{"compound": "NbW3S4Se4", "space_group": "Pm, monoclinic", "system": "S_Se^{0} center (site 1 of 4), 24 atoms/cell", "method": "TPSS", "remark": "doubtful", "density of states within about 0.4 eV of the Fermi energy [states/eV per atom]": 0.248}
{"compound": "WZr2MoSe8", "space_group": "Pmm2, orthorhombic", "method": "r2SCAN", "density of states within about 0.4 eV of the Fermi energy [states/eV per atom]": 0.487}